DFT results

We ran HSE06 on the neutral Ti vacancy (site 1 of 4) in Mo3Ti5C2N2 (space group C2, No. 5) (36-atom cell) and found that its density of states N(E) averaged over approximately EF ± 0.4 eV is 0.359 states/eV per atom.